DFT results

Crystal; Symmetry; Case; Method; Result
Cs4Cl3Br; Pm-3m, cubic; -; r2SCAN; lattice parameter a 7.093 angstrom
NaBiHf2O6; Imm2; -; r2SCAN; "lattice parameter a 5.769 angstrom; unit cell dimension b 7.958 angstrom; cell parameter along the c axis 5.746 angstrom"
MnY2MgB; P4/mmm, tetragonal; -; r2SCAN; "lattice parameter a 5.198 angstrom; cell parameter along the c axis 4.083 angstrom; theoretical density 4.032 g/cc; mean nearest-neighbor separation 2.517 angstrom; mean Mn–neighbor distance (2 nearest neighbors) 2.042 angstrom"
Al4GaIn3P8; Pm, monoclinic; -; r2SCAN; "lattice parameter a 6.876 angstrom; unit cell dimension b 3.965 angstrom; cell parameter along the c axis 13.07 angstrom"
Ga2Ag2STe3; C2, monoclinic; -; r2SCAN; "lattice parameter a 13.03 angstrom; unit cell dimension b 6.287 angstrom; cell parameter along the c axis 6.143 angstrom"
ZnNiY2O6; R-3, rhombohedral; substitutional Cd on the Zn site, on 1 of 4 sublattice sites; r2SCAN; "lattice parameter a 5.453 angstrom; cell parameter along the c axis 12.92 angstrom; average nearest-neighbor distance at the 6-coordinate dopant site 2.210 angstrom; volumetric strain based on volume per atom 3.737 %"
Rh2YCa; P4/mmm, tetragonal; -; r2SCAN; "lattice parameter a 3.402 angstrom; cell parameter along the c axis 6.859 angstrom"
In4Se3S; P-6m2; Te substituting for Se (site 2 of 3), 1 in 18; r2SCAN+D3(BJ); "lattice parameter a 3.997 angstrom; cell parameter along the c axis 33.69 angstrom; average nearest-neighbor distance at the 3-coordinate dopant site 2.800 angstrom; volumetric strain based on volume per atom 0.974 %"